Calculated properties

CuZnF4 (C2/c), at 300 K; r²SCAN; lattice thermal conductivity κ_L: 2.7 W/mK; lattice thermal conductivity κ_pure of isotopically pure material: 2.7 W/mK; phonon thermal conductivity for a grain size of 100 nm: 2.3 W/mK; lattice contribution to the thermal diffusivity: 0.88 mm²/s; volumetric heat capacity at constant volume: 3.11 MJ/(m³ K); specific-heat-weighted anharmonic phonon linewidth in percent of frequency: 4.3